Computed values

Compound & Symmetry & Case & Method & Result \\
\hline
tetragonal Co2Ti2Y & I4/mmm & (100) surface plane, film thickness 8.2 Å & SevenNet-0 (machine-learned potential) & surface energy per unit area 1.46 J/m2 \\
tetragonal Ni5Fe & P4/mmm & (110) surface plane, film thickness 5.2 Å & LDA & N(E) within ~0.2 eV of E_F 1.560 states/eV per atom; DOS spin polarization near E_F -65.04 %; largest local magnetic moment (spin contribution) 3.011 μ_B \\